DFT results

H8N2IBr (P4mm)
functional: HSE06+D3
mass density: 2.646 g/cm³
average nearest-neighbor distance: 1.273 angstrom
cell parameter a: 5.931 angstrom
length of lattice vector c: 4.334 angstrom
avg. distance from I to its 4 NNs: 2.564 angstrom
avg. distance from Br to its 4 NNs: 2.392 angstrom

Hg6S2Te3Se (P1)
functional: PET-MAD-S 1.6 (machine-learned potential)
bulk modulus K: 44 GPa

ZrVI6 (P-31m), at 8 GPa
functional: HSE06+SOC
remark: not the ground state
magnetic moment: 0.25 μ_B/atom

Au2HPS4 (P1), +1% biaxial strain in the (001) plane
functional: r2SCAN
lowest zone-centre optic mode frequency (negative when imaginary): 44.87 1/cm
average high-frequency dielectric constant: 4.734
orientationally averaged refractive index in the long-wavelength limit: 2.176

Ag2TeI6 (P-31m)
functional: rVV10
bulk modulus K: 19 GPa

La3YO4F4 (I4mm)
functional: PBEsol
hole effective mass (harmonic mean over directions): 2.361 m_e
arithmetic mean of the Voigt and Reuss shear moduli: 43.27 GPa
VRH Young's modulus: 115.7 GPa
frequency of the highest optical mode at Γ in the computed cell: 553.4 1/cm
mixing energy relative to YOF and LaOF in the P4/nmm structure: 15.33 meV/atom
polycrystalline Poisson's ratio ν (Hill average): 0.337

In2GaN3 (P-3m1)
functional: r2SCAN
remark: without LO-TO splitting
highest phonon wavenumber at q = 0 (without LO–TO splitting): 585 1/cm

WRh (Pmma)
functional: PBEsol
formation energy from the elements: -0.18 eV atom⁻¹